Relaxed structures from a DFT study of Si on Al's site next to interstitial O in Al2O3 (R-3c)

They can include metastable forms, forms that only their symmetry keeps from distorting, and reference structures, such as a clean host or a free molecule. Many lattices were held, and may come from another functional. Learned potentials proposed many of the starting structures, and made any amorphous part.

A supercell with the defect (31 Al, 49 O and 1 Si atoms, charge -1), relaxed in r2SCAN:
81
Lattice="4.7596 8.2438 0 9.5191 0 0 4.7596 -2.7479 -8.6642" pbc="T T T"
O 5.387 -1.917 -8.553
Al 9.463 -0.002 -8.421
Al 11.92 4.075 -8.447
Al 16.643 4.129 -8.428
Al 14.33 -0.105 -8.287
O 10.386 -1.376 -7.586
O 7.809 -0.13 -7.568
O 12.577 -0.126 -7.586
O 10.229 1.475 -7.587
O 15.035 1.524 -7.586
O 12.819 2.726 -7.588
O 8.062 2.762 -7.575
O 10.277 3.966 -7.577
O 14.972 4.024 -7.614
O 12.559 5.618 -7.607
O 17.339 5.619 -7.585
Al 9.579 5.607 -6.915
Al 14.231 5.489 -6.755
O 5.399 -0.85 -6.678
Al 7.174 1.408 -6.679
Al 11.878 1.354 -6.741
Al 14.284 2.742 -6.279
Al 11.846 -1.403 -6.246
Al 7.147 -1.299 -6.169
Al 9.545 2.784 -6.237
O 8.808 -1.486 -5.391
O 11.156 0.117 -5.406
O 13.39 1.327 -5.429
O 8.682 1.428 -5.377
O 11.205 2.619 -5.412
O 6.405 2.666 -5.433
O 8.79 4.231 -5.403
O 13.529 4.221 -5.439
O 10.991 5.479 -5.423
O 15.694 5.451 -5.45
O 3.799 -1.582 -5.233
O 6.646 0.238 -5.232
Al 4.882 -0.147 -4.954
Al 7.128 4.116 -4.611
Al 11.897 4.112 -4.575
Al 9.541 0.023 -4.482
Al 11.937 1.333 -4.084
Al 9.505 5.485 -4.138
Al 14.295 5.475 -4.11
Al 7.179 1.398 -3.977
O 12.636 2.849 -3.258
O 7.867 2.944 -3.282
O 5.676 4.115 -3.257
O 10.442 4.131 -3.255
O 15.154 6.896 -3.293
O 10.292 6.983 -3.33
O 3.264 -0.083 -3.221
O 8.149 -0.016 -3.206
O 5.51 1.296 -3.2
O 10.294 1.261 -3.172
O 7.841 5.428 -3.18
O 12.654 5.378 -3.248
Si 7.16 6.845 -2.468
Al 4.758 2.748 -2.405
Al 9.503 2.783 -2.377
Al 11.941 6.886 -2.42
Al 4.783 -0.011 -2.044
Al 7.138 4.094 -1.911
Al 11.896 4.128 -1.933
Al 9.553 0.147 -1.617
O 1.833 -0.311 -1.288
O 8.529 1.612 -1.278
O 8.63 6.812 -1.154
O 6.395 -0.128 -1.101
O 4.014 1.465 -1.104
O 6.156 2.779 -1.064
O 10.982 2.768 -1.087
O 4.006 4.012 -1.074
O 8.792 4.029 -1.087
O 6.419 5.581 -1.108
O 11.196 5.618 -1.098
O 13.389 6.886 -1.055
Al 2.367 1.3 -0.338
Al 7.071 1.398 -0.255
Al 9.545 5.46 -0.26
Al 4.755 5.486 -0.222

A supercell with the defect (31 Al, 49 O and 1 Si atoms, charge -1), relaxed in HSE06:
81
Lattice="4.7596 8.2438 0 9.5191 0 0 4.7596 -2.7479 -8.6642" pbc="T T T"
O 5.389 -1.915 -8.554
Al 9.463 -0.002 -8.42
Al 11.92 4.077 -8.444
Al 16.643 4.13 -8.428
Al 14.33 -0.105 -8.287
O 10.387 -1.376 -7.586
O 7.809 -0.13 -7.567
O 12.579 -0.126 -7.585
O 10.23 1.476 -7.588
O 15.034 1.524 -7.586
O 12.818 2.726 -7.588
O 8.062 2.762 -7.576
O 10.277 3.967 -7.577
O 14.971 4.023 -7.615
O 12.559 5.618 -7.607
O 17.341 5.619 -7.586
Al 9.58 5.608 -6.917
Al 14.232 5.489 -6.755
O 5.402 -0.852 -6.678
Al 7.175 1.409 -6.679
Al 11.878 1.354 -6.741
Al 14.283 2.742 -6.278
Al 11.847 -1.402 -6.245
Al 7.149 -1.3 -6.168
Al 9.545 2.784 -6.235
O 15.695 5.451 -5.45
O 8.809 -1.486 -5.391
O 11.156 0.118 -5.406
O 13.39 1.326 -5.428
O 8.681 1.428 -5.378
O 11.206 2.618 -5.413
O 6.404 2.666 -5.434
O 8.79 4.232 -5.403
O 13.53 4.222 -5.439
O 10.992 5.479 -5.423
O 3.801 -1.582 -5.235
O 6.645 0.239 -5.232
Al 4.882 -0.148 -4.96
Al 7.128 4.115 -4.613
Al 11.898 4.111 -4.577
Al 9.541 0.024 -4.481
Al 11.937 1.33 -4.081
Al 9.505 5.486 -4.138
Al 14.297 5.477 -4.107
Al 7.177 1.397 -3.974
O 12.635 2.849 -3.258
O 7.866 2.944 -3.282
O 5.676 4.115 -3.257
O 10.442 4.132 -3.255
O 15.157 6.896 -3.29
O 10.291 6.984 -3.33
O 3.26 -0.088 -3.217
O 8.148 -0.016 -3.207
O 5.509 1.296 -3.199
O 10.293 1.26 -3.173
O 7.839 5.43 -3.179
O 12.654 5.378 -3.249
Si 7.159 6.842 -2.461
Al 4.759 2.748 -2.406
Al 9.504 2.783 -2.378
Al 11.94 6.887 -2.422
Al 4.781 -0.012 -2.046
Al 7.139 4.095 -1.911
Al 11.896 4.128 -1.933
Al 9.554 0.147 -1.614
O 1.831 -0.312 -1.286
O 8.53 1.611 -1.279
O 8.625 6.811 -1.156
O 6.394 -0.129 -1.101
O 4.014 1.466 -1.102
O 6.157 2.78 -1.064
O 10.982 2.769 -1.088
O 4.007 4.012 -1.075
O 8.792 4.028 -1.087
O 6.42 5.585 -1.112
O 11.196 5.618 -1.099
O 13.388 6.887 -1.055
Al 2.367 1.301 -0.338
Al 7.071 1.398 -0.257
Al 9.544 5.46 -0.262
Al 4.755 5.487 -0.224

A supercell with the defect (31 Al, 49 O and 1 Si atoms, charge -1), relaxed in PBEsol:
81
Lattice="4.7596 8.2438 0 9.5191 0 0 4.7596 -2.7479 -8.6642" pbc="T T T"
O 5.379 -1.923 -8.551
Al 9.462 -0.003 -8.421
Al 11.917 4.082 -8.44
Al 16.643 4.127 -8.425
Al 14.324 -0.105 -8.292
O 10.386 -1.376 -7.586
O 7.806 -0.133 -7.573
O 12.574 -0.127 -7.588
O 10.229 1.476 -7.59
O 15.034 1.526 -7.586
O 12.819 2.728 -7.589
O 8.062 2.759 -7.576
O 10.275 3.965 -7.577
O 14.969 4.024 -7.615
O 12.558 5.621 -7.602
O 17.334 5.619 -7.585
Al 9.571 5.608 -6.903
Al 14.231 5.491 -6.755
O 5.394 -0.842 -6.674
Al 7.171 1.402 -6.68
Al 11.879 1.356 -6.743
Al 14.284 2.741 -6.275
Al 11.847 -1.399 -6.246
Al 7.143 -1.304 -6.169
Al 9.545 2.782 -6.24
O 8.809 -1.487 -5.391
O 11.156 0.118 -5.408
O 13.385 1.332 -5.427
O 8.68 1.427 -5.377
O 11.205 2.617 -5.413
O 6.407 2.662 -5.43
O 8.793 4.237 -5.413
O 13.53 4.222 -5.438
O 10.989 5.478 -5.424
O 15.693 5.453 -5.449
O 3.798 -1.586 -5.23
O 6.652 0.232 -5.226
Al 4.878 -0.139 -4.929
Al 7.131 4.121 -4.615
Al 11.897 4.11 -4.577
Al 9.541 0.021 -4.487
Al 11.937 1.332 -4.084
Al 9.509 5.484 -4.135
Al 14.295 5.477 -4.106
Al 7.185 1.401 -3.975
O 7.873 2.948 -3.286
O 12.633 2.85 -3.258
O 5.679 4.115 -3.257
O 10.443 4.131 -3.255
O 15.149 6.903 -3.284
O 10.292 6.981 -3.326
O 3.272 -0.087 -3.23
O 8.154 -0.015 -3.201
O 5.504 1.288 -3.213
O 10.296 1.26 -3.174
O 7.844 5.419 -3.183
O 12.652 5.377 -3.248
Si 7.165 6.837 -2.46
Al 4.757 2.747 -2.409
Al 9.508 2.78 -2.38
Al 11.939 6.886 -2.421
Al 4.781 -0.012 -2.038
Al 7.141 4.089 -1.909
Al 11.896 4.128 -1.932
Al 9.554 0.14 -1.631
O 1.839 -0.301 -1.286
O 8.527 1.613 -1.286
O 8.627 6.81 -1.158
O 6.393 -0.13 -1.1
O 4.016 1.465 -1.104
O 6.155 2.776 -1.067
O 10.98 2.768 -1.087
O 4.008 4.01 -1.077
O 8.794 4.023 -1.082
O 6.422 5.588 -1.116
O 11.195 5.618 -1.098
O 13.385 6.882 -1.057
Al 2.363 1.305 -0.334
Al 7.072 1.394 -0.256
Al 9.544 5.46 -0.259
Al 4.756 5.487 -0.227

A supercell with the defect (31 Al, 49 O and 1 Si atoms, charge -1), relaxed in RPBE:
81
Lattice="4.7596 8.2438 0 9.5191 0 0 4.7596 -2.7479 -8.6642" pbc="T T T"
O 5.378 -1.926 -8.551
Al 9.461 -0.003 -8.42
Al 11.917 4.081 -8.441
Al 16.643 4.126 -8.425
Al 14.325 -0.104 -8.293
O 10.382 -1.376 -7.586
O 7.807 -0.129 -7.573
O 12.574 -0.122 -7.59
O 10.231 1.472 -7.589
O 15.038 1.525 -7.589
O 12.815 2.727 -7.589
O 8.058 2.759 -7.575
O 10.278 3.967 -7.574
O 14.971 4.028 -7.615
O 12.559 5.618 -7.602
O 17.335 5.615 -7.583
Al 9.572 5.608 -6.901
Al 14.229 5.49 -6.755
O 5.394 -0.839 -6.675
Al 7.171 1.402 -6.679
Al 11.879 1.356 -6.744
Al 14.284 2.741 -6.275
Al 11.846 -1.399 -6.247
Al 7.143 -1.304 -6.17
Al 9.545 2.783 -6.239
O 8.808 -1.483 -5.392
O 11.153 0.115 -5.408
O 13.389 1.333 -5.425
O 8.685 1.427 -5.377
O 11.203 2.621 -5.412
O 6.404 2.665 -5.43
O 8.79 4.234 -5.414
O 13.527 4.219 -5.438
O 10.993 5.477 -5.425
O 15.696 5.452 -5.449
O 3.796 -1.583 -5.229
O 6.653 0.228 -5.222
Al 4.878 -0.137 -4.925
Al 7.13 4.119 -4.616
Al 11.897 4.111 -4.577
Al 9.541 0.022 -4.488
Al 11.937 1.333 -4.085
Al 9.509 5.484 -4.135
Al 14.295 5.477 -4.106
Al 7.185 1.4 -3.972
O 12.636 2.847 -3.258
O 7.875 2.946 -3.288
O 5.674 4.114 -3.257
O 10.439 4.131 -3.255
O 15.149 6.901 -3.283
O 10.295 6.977 -3.325
O 3.273 -0.086 -3.233
O 8.153 -0.017 -3.2
O 5.505 1.29 -3.214
O 10.298 1.264 -3.175
O 7.847 5.422 -3.181
O 12.655 5.38 -3.249
Si 7.166 6.839 -2.463
Al 4.758 2.746 -2.409
Al 9.508 2.78 -2.381
Al 11.939 6.884 -2.42
Al 4.781 -0.012 -2.037
Al 7.141 4.09 -1.909
Al 11.896 4.127 -1.932
Al 9.553 0.139 -1.633
O 1.84 -0.299 -1.291
O 8.523 1.61 -1.288
O 8.633 6.812 -1.156
O 6.391 -0.127 -1.1
O 4.014 1.461 -1.103
O 6.158 2.776 -1.067
O 10.984 2.768 -1.086
O 4.006 4.014 -1.076
O 8.792 4.025 -1.081
O 6.419 5.584 -1.113
O 11.194 5.615 -1.099
O 13.39 6.881 -1.059
Al 2.363 1.305 -0.333
Al 7.071 1.393 -0.255
Al 9.545 5.46 -0.259
Al 4.756 5.486 -0.226
